Calculated properties

crystal & space group & case & method & lowest optical phonon at the zone centre (negative if imaginary) [cm⁻¹] \\
\hline
Ag$_{2}$Cu$_{2}$TiTe$_{4}$ & I$\bar{4}$2m & (001)-plane biaxial strain: -1.5% & PET-MAD-S 1.6 (machine-learned potential) & 41.78 \\